DFT results

compound & symmetry & theory & remark & energy of mixing from BaVO3 and SrVO3 in the Pm-3m structure [meV/atom] \\
\hline
Ba2 O9 Sr1 V3 & P-3m1, #164 & SCAN+rVV10 & doubtful: it includes the strain energy of another functional's geometry & 1.932 \\